First-principles data

α-AlF3(11-20), top Al atom (originally bonded to 5 F) carrying 2 Br (the surface has 2 F fewer), 1.39 nm² cell by r2SCAN+rVV10 (remark: a state may be metastable) -> QTAIM charge of the Al atom 2.59 e, overall QTAIM (Bader) charge of the ligands -1.51 e, outward movement of the Al atom -0.03 Å, minimum Al-surface bond length 1.79 Å, no. of Al-surface bonds left 3